DFT results

the reaction CHCHCHCHCH* + O* → CHCHCHCHC* + OH* on Ru(0001) by RPBE//rev-vdW-DF2 -> activation barrier from the separately adsorbed reactants 1.37 eV
reaction Mo((CH3)3CN)2(N(CH3)2)2* + O* → Mo((CH3)3CN)2(CH3NCH2)(N(CH3)2)* + OH* on Mo(110) by r2SCAN+rVV10//rev-vdW-DF2 (remark: the same calculation in rev-vdW-DF2 missed its lab check) -> activation barrier from the separately adsorbed reactants 1.48 eV